ZrFePo in F-43m, #216; r2SCAN meta-GGA; mass per unit volume: 9.92 g/cm^3; energy relative to competing phases: 405 meV atom⁻¹; atomization energy per atom: 4.26 eV atom⁻¹
GaMoO(PO4)2 in P4cc; r2SCAN+U; ΔHf: -2.3 eV atom⁻¹
NaGeH3 in R3m, #160; r2SCAN meta-GGA; rigidity modulus: 6 GPa; Young's modulus: 16 GPa
Li8MgGe in I4_1/a, #88, spin polarisation off; DFT (PBE); mass per unit volume: 1.43 g/cm^3; atomization energy per atom: 1.96 eV atom⁻¹; density of states at the Fermi energy: 0.30 per eV per atom
RbHfO2F in Pmma, #51; r2SCAN+rVV10; total magnetic moment per atom: 0.0 μB/atom
BaB4O7 in Pnma, #62; r2SCAN meta-GGA; mass per unit volume: 4.55 g/cm^3; energy relative to competing phases: -14 meV atom⁻¹; atomization energy per atom: 6.70 eV atom⁻¹; vs experiment: BaB4O7 (monoclinic, P21/c): density = 3.57 g/cm³ (single crystal)
MnPO4 in C2/c; r2SCAN+U; mass per unit volume: 3.76 g/cm^3; vs experiment: MnPO4 (purpurite, Pnma): density = 3.4 g/cm³
MnGaSb2O6 in P-1, #2; r2SCAN+rVV10; largest local moment: 3.21 Bohr magnetons; volume magnetization μ0M: 0.00 T; energy of the lowest non-ferromagnetic order relative to the ferromagnetic state: -24 meV per magnetic atom